Computed values

formula  symmetry  case  functional  remark  calculated band gap [eV]
InAlBAs3  Pm  Pm order with 56% unlike pairs  DFT-r2SCAN  doubtful: the gap is so narrow that the bands may be crossed or inverted  0.13
monoclinic CdZn<sub>4</sub>Se<sub>3</sub>Te<sub>2</sub>  Cm  +0.8% biaxial strain parallel to (001)  DFT-HSE06  -  1.65